Simulation summary

| crystal | space group | case | functional | calculated E_gap [eV] |
|---|---|---|---|---|
| ordered InAs0.25P0.25Sb0.5 | P2221 | superlattice with a 2 + 2 repeat | PBE | 0.0 |